MgLi2SiSe2S2 in C2, no. 5 by DFT (PBEsol) => polycrystalline longitudinal sound velocity 4.767 km s⁻¹, transverse elastic wave velocity in the polycrystal 2.423 km s⁻¹, elastic Debye temperature θD 291.5 K
molybdenum(IV) telluride in P-6m2, no. 187, two-dimensional structure, 2-layer stack by HSE06+BSE => electron–hole binding energy of the lowest direct excitonic state 0.278 eV, excitation energy of the lowest-lying bright excitonic state 1.174 eV
MgIn2As2, (10-10) film, about 10 Å thick (on the ordered crystal's own axes), with Tl for the outermost In by HSE06 hybrid DFT => work function Φ 4.6 eV
Cs2CuAuCl2Br4 in I4/mmm, no. 139 by r²SCAN+D3(BJ)+SOC => formation enthalpy -1.3 eV atom⁻¹
YTiF6(001) surface in Fm-3m, no. 225, film thickness 8.2 Å by DFT (PBEsol) => valence band maximum below the vacuum level 3.9 eV
Sc2TaB2 in C2/c, no. 15 by HSE06 hybrid DFT => density of states N(E) averaged over approximately EF ± 0.4 eV 0.508 states/eV per atom
Sc2HfP2 in P4/mbm, Te substituting for P, 1 in 16 by AM05 => density of states N(E) averaged over approximately EF ± 0.4 eV 0.704 states/eV per atom
KAg2SbSe4 in I-42m, no. 121 by HSE06 hybrid DFT => theoretical largest Eg near the Fermi energy 0.955 eV, theoretical energy gap between occupied and unoccupied states 0.825 eV
Ca2Cu3Zn(10-10) surface in P63/mmc, no. 194, film thickness 9.2 Å by DFT (PBEsol) => E_surf 0.8 J/m²
RbSn2Cl5 in Fmmm, no. 69, Au_{Sn}, 1-in-8 replacement by r2SCAN meta-GGA => substitutional energy 2.4 eV
Cs2MgSnTe4(100) surface in I-42m, no. 121, film thickness 13.6 Å by HSE06 hybrid DFT => E_surf 0.1 J/m²
D024 TiPt3 in P63/mmc, no. 194, Cu_{Ti} (site 2 of 2), 1-in-8 replacement by r²SCAN+rVV10 => substitutional energy 2.8 eV
Ta3Nb5As3P5 in P1, no. 1, Bi_{P} (next to 6 Nb), 1-in-10 replacement by r2SCAN meta-GGA => substitutional energy 3.9 eV
orthorhombic TlO4Cl(100) surface in Pnma, no. 62, film thickness 9.3 Å by r²SCAN+rVV10 => valence band maximum below the vacuum level 7.2 eV
PdCo3SiGe3 in Cm, Pt substituting for Pd, 1 in 4 by r²SCAN+rVV10 => substitutional energy -0.1 eV
PbVAsO6 in P312, no. 149, Va_{O} (q = 0), 27-atom host supercell by r2SCAN meta-GGA => mean outward NN displacement Δr around the defect 0.253 Å, largest host-atom relaxation distance 0.551 Å